crystal & symmetry & system & method & remark & net magnetic moment [μB per atom] \\
\hline
tetragonal Fe-Ir-Al compound Fe$_{2}$IrAl$_{3}$ & P4/mmm, no. 123 & - & r2SCAN & - & 0.2 \\
orthorhombic magnesium manganese gallium nitride Mg$_{2}$MnGaN$_{4}$ & Pmn2$_{1}$, no. 31 & - & MS1 & - & 0.2 \\
tetragonal hafnium molybdenum oxide HfMoO$_{4}$(110) & I4$_{1}$/amd, no. 141 & 5.3-Å-thick slab & N12 & - & 0.3 \\
tetragonal Pd-Ni-Cu compound PdNiCu(110) & I4mm, no. 107 & 9.4-Å-thick slab & r2SCAN & - & 0.3 \\
TaMoCo5Pt & P1 & - & r2SCAN & - & 0.5 \\
tetragonal Ti-V-Ga compound Ti$_{4}$VGa$_{5}$(101) & P4/mmm, no. 123 & 8.1-Å-thick slab & PBEsol & - & 0.1 \\
monoclinic sodium vanadium fluoride NaVF$_{4}$(001) & P2$_{1}$/c, no. 14 & 3.7-Å-thick slab & HISS & - & 0.3 \\
tetragonal Co-Pt compound CoPt$_{4}$(110) & I4/m, no. 87 & 4.3-Å-thick slab & PBEsol & - & 0.7 \\
MnCo2 & Cmcm & (010) surface, 6.3 Å film & r2SCAN & doubtful & 2.3 \\
inverse Heusler AlCoFe$_{2}$(110) & - & 8.0-Å-thick slab & r2SCAN & - & 1.7 \\
monoclinic zirconium vanadium telluride ZrVTe$_{4}$ & P2/m, no. 10 & - & rVV10 & - & 0.2 \\
cubic cesium indium chromium iodide Cs$_{2}$InCrI$_{6}$(110) & Fm$\bar{3}$m, no. 225 & 16.6-Å-thick slab & r2SCAN & not the ground state & 0.3 \\
tetragonal Mg-V-Rh compound Mg$_{3}$VRh$_{4}$ & P4/mmm, no. 123 & - & PBEsol & - & 0.0 \\
monoclinic nickel vanadium oxide NiVO$_{4}$(001) & C2/m, no. 12 & 18.0-Å-thick slab & HSE06 & - & 0.2 \\
RuNiPt4 & Amm2 & - & r2SCAN & - & 0.6 \\
Mn$_{3}$Zr$_{3}$Ge$_{2}$Si & - & (10$\bar{1}$0) slab, roughly 11 angstroms thick, using the ordered phase's crystallographic axes, outermost germanium atoms replaced by tin & HSE06 & - & 0.9 \\